With r2SCAN, we obtain for scheelite-type GdAsO₄ a harmonic mean of the directional hole effective masses of 2.087 m0 and a largest on-site spin moment of 6.943 Bohr magnetons.
Calculations on CdBH₅ (C2/c, no. 15) (-1.5% biaxial strain in the (001) plane) with r2SCAN yield a harmonic mean of the directional hole effective masses of 0.899 m0.
With SG4, we obtain for Ba₂InGaO₅ (barium indium gallium oxide) (Cm, no. 8) (+0.5% biaxial strain in the (001) plane) a harmonic mean of the directional hole effective masses of 4.089 m0, a strain energy of 0.306 meV/atom and a mean in-plane stress σ_∥ (positive = tensile) of 0.752 GPa.
Calculations on C₁₀H₁₆N₂S₂ (P-1, no. 2) (at 1 GPa) with LDA yield a harmonic mean of the directional hole effective masses of 1.468 m0.